Simulation summary

Formula; Space group; Method; Shear modulus [GPa]; Modulus of elasticity [GPa]
SnGa3KP4; P3m1; r2SCAN+rVV10; 40; 99
ordered SnSe0.5S0.5; Pmn21; r²SCAN; 17; 41
WMoO6; R3; r2SCAN+U; 28; 67
SnIn12Ag5; I422; r²SCAN; 16; 43
Ru6ThY2; C2/c; r²SCAN; 34; 96
Mo3SBr3; R-3; r²SCAN; 9; 22
Co21Ge2B6; Fm-3m; r²SCAN; 89; 237
Nb3Cr2ScO12; P2/c; r²SCAN; 78; 207
CuZnVO4; C2221; r2SCAN+U; 19; 53
Mg3WON3; Pm-3m; r²SCAN; 186; 444
Nb3IrGa2O12; P21/c; r²SCAN; 96; 252
V2TiC3; P21/m; r²SCAN; 218; 528
ThIrSb; P63mc; r²SCAN; 34; 93
Ni2FeMnB4; Pm; r²SCAN; 145; 360
V3B8; C2/m; r²SCAN; 250; 578
NiAs-type IrSb; -; GGA-PBEsol; 65; 174
Ge3P4; P-43m; r²SCAN; 48; 116
ordered Ge0.3125Si0.6875; P1; r²SCAN; 65; 158
Pt2Pd3K4Cs6C10; C2/m; r²SCAN; 15; 40
WCuBa2O6; C2/m; r2SCAN+U; 43; 114
BeLiSiAsSe2; C2221; r²SCAN; 30; 75
ZnZr2O; P63/mmc; r²SCAN; 72; 184
Os4Hf3Sc; Im-3m; r²SCAN; 121; 307
CoMgGe; P4/nmm; r²SCAN; 57; 142
PtLiSb; P63/mmc; r²SCAN; 25; 70
SnBa2SbO6; I4/mmm; r2SCAN+rVV10; 86; 217
Ni4Pr8O17; C2; r2SCAN+U; 73; 190
NbBi; P4/nmm; r²SCAN; 29; 72
Ti4Na3O8; R-3m; r²SCAN; 61; 154
Ruddlesden-Popper Ba2SnO4; I4/mmm; r²SCAN; 56; 143
Ta3LaO9; Pnma; r²SCAN; 104; 263
CuTlSe4; P21/c; r2SCAN+rVV10; 13; 34